First-principles data

HSE06 on r²SCAN geometries run on a-InGaZnO4 (low density, 5.24 g/cc), O atom (bonded to 3 In and 1 Ga; 3.31 Å from the defect) at interstitial H (charge +1; as a hydroxyl; nearest metals In at 2.4 Å, In at 2.6 Å, Ga at 2.9 Å, Ga at 3.0 Å and Zn at 3.2 Å) (remark: such values missed their lab check; a learned potential made the glass; the sign means little, as η is near 1) finished: nuclear quadrupole coupling constant C_Q of ¹⁷O = 2.85 MHz
HSE06 on r²SCAN geometries run on amorphous In-Ga-Zn oxide (In:Ga:Zn = 4:2:3), O atom (bonded to 1 In, 1 Ga and 2 Zn; 2.94 Å from the defect) at an O vacancy holding two H (charge +2; as one H on metal and a hydroxyl; the missing O was bonded to 2 In and 2 Ga; nearest metals Ga at 1.8 Å, Ga at 2.2 Å, In at 2.4 Å, In at 2.5 Å and Zn at 3.5 Å) (remark: such values missed their lab check; a learned potential made the glass) finished: nuclear quadrupole coupling constant C_Q of ¹⁷O = 4.93 MHz